DFT results

Crystal, Theory, Remark, Result
adsorbed CH3Cl on Al-terminated Al3Ta(110), RPBE//rev-vdW-DF2, the same calculation in rev-vdW-DF2 missed its lab check, "adsorption energy, with more negative values meaning stronger binding 0.02 eV; ΔE_form with CH4, HCl and H2 gases as the energy reference 0.96 eV"
Pt(110) substrate with a pseudomorphic Ag coating, RPBE, the same calculation in r2SCAN+rVV10 missed its lab check on wetting, "formation energy per atom of monolayer 1 relative to the unstrained bulk metal (negative = wetting) -0.55 eV; energy cost per atom of growing monolayer 2 from strain-free bulk metal 0.01 eV; energy cost per atom of growing monolayer 3 from strain-free bulk metal -0.02 eV; change in surface energy on adding the first monolayer, relative to the bulk metal -0.78 J/m2; per-atom atomization energy of the first adsorbed monolayer, to free atoms and the bare substrate 2.56 eV; energy per atom to bury the first monolayer beneath the top substrate layer 0.71 eV"